Formula & Case & Theory & Remark & Result \\
\hline
pristine W(110) & surface W atom (bonded to 10 W, and to O and C of the adsorbate; 0.1 Å above the adsorbate-free surface's top heavy atom; one of 3 alike) beside reacted tricarbonyl(1,3-cyclohexadiene)ruthenium (split into C8H8O2Ru (on W) and CO (on W)), adsorption density 0.88 nm⁻² & r²SCAN ΔSCF on r²SCAN+rVV10 geometries & its lab check passed, but had no case like this; other products may be lower & core-level W 4f7/2 binding energy (from the Fermi level, calibrated to one measured line) 31.62 eV; core-level W 4f7/2 binding-energy shift (relative to the substrate's own line) 0.23 eV; initial-state part of the W 4f7/2 shift (relative to the substrate's own line) 0.34 eV; final-state (screening) part of the W 4f7/2 shift (relative to the substrate's own line) -0.11 eV \\
pristine Ru(0001) & W atom (in F4W; bonded to 4 F, and to Ru of the surface) of the adsorbed product of the step WF5* → WF4* + F* (earlier: WF6 dissociates at its bond to F), adsorption density 0.99 nm⁻² & RPBE ΔSCF on r²SCAN+rVV10 geometries & its lab check passed, but had no case like this; its calibration, in a metal, may not carry over; the product may have lower forms; less sure for a transition metal in a compound & core-level W 4f7/2 binding energy (from the Fermi level, calibrated to one measured line) 33.54 eV \\
orthorhombic-phase Hf$_{0.5}$Zr$_{0.5}$O$_{2}$ layer contacted on both sides by tungsten (001) & W atom (bonded to 1 O at 2.04 Å and 8 W at 2.60 to 3.27 Å; in the electrode's outer plane that the polarization points towards) in a stack & r²SCAN ΔSCF & atoms' shifts narrowly missed their lab check; one small model of the interface & core-level W 4f7/2 binding energy (from the Fermi level, calibrated to one measured line) 31.25 eV; core-level W 4f binding-energy shift (relative to the mean line inside the electrode) 0.28 eV \\
amorphous HfO2 between W(110) electrodes with 6.2 more O per nm² & W atom (bonded to 1 O at 2.05 Å and 6 W at 2.51 to 3.00 Å; 0.4 Å into the electrode from the electrode's outer plane) in a stack & PBEsol ΔSCF on r²SCAN geometries & atoms' shifts narrowly missed their lab check; one small model of the interface; the stack has a lower, rebuilt form & core-level W 4f7/2 binding energy (from the Fermi level, calibrated to one measured line) 30.78 eV; core-level W 4f binding-energy shift (relative to the mean line inside the electrode) -0.35 eV; initial-state part of the W 4f shift (relative to the mean line inside the electrode) -0.30 eV; final-state (screening) part of the W 4f shift (relative to the mean line inside the electrode) -0.05 eV \\
W(110)/amorphous SiO$_{2}$/W(110) with an excess of 1.8 O atoms nm⁻² & W atom (bonded to 14 W at 2.72 to 3.17 Å; 4.4 Å into the electrode from the electrode's outer plane) in a stack & r²SCAN ΔSCF & atoms' shifts narrowly missed their lab check; one small model of the interface; the stack has a lower, rebuilt form & core-level W 4f7/2 binding energy (from the Fermi level, calibrated to one measured line) 31.11 eV; core-level W 4f binding-energy shift (relative to the mean line inside the electrode) 0.00 eV \\
(101) face of alpha-cristobalite SiO$_{2}$ carrying 4.9 hydroxyls per square nanometre as single silanols & W atom (in C2H5F4W; bonded to 4 F and C, and to O of the surface) of the adsorbed product of the step O-WF5* + BEt3 → O-WEtF4* + BEt2F (earlier: WF6 binds at O-H and loses F as HF), adsorption density 0.61 nm⁻² & PBEsol ΔSCF on r²SCAN+rVV10 geometries & its lab check passed, but had no case like this; its calibration, in a metal, may not carry over; the product may have lower forms; less sure, as electrons probably drifted into a level that the hole pulls down; functionals disagree widely; less sure for a transition metal in a compound & core-level W 4f7/2 binding energy (from the vacuum level of the adsorbate-free surface, calibrated to one measured line) 42.29 eV \\